First-principles data

Co$_{3}$Cr(PO$_{4}$)$_{4}$ (Pm) by r²SCAN+U → hole effective mass at 11° from the c axis 3.2 m_0, effective hole mass along a direction tilted 11° from the normal to the b–c plane 4.6 m_0, m$_{h}$* along b 50 m_0
Sr$_{3}$Ca$_{2}$Bi$_{4}$ (P2$_{1}$/c) by r²SCAN+rVV10 → effective mass of holes at 10° to the a-axis 0.31 m_0, effective mass of holes at 10° to the ab-plane normal 0.92 m_0, m$_{h}$* along b 1.3 m_0
RbP$_{2}$IO$_{8}$ (C2/m) by r2SCAN → m$_{h}$* along b 1.4 m_0, hole effective mass along [100] 3.1 m_0
stibivanite (VSb2O5) (C2/c) by r²SCAN+U → hole effective mass at 2° from the c axis 4.8 m_0, effective hole mass along a direction tilted 2° from the normal to the b–c plane 17 m_0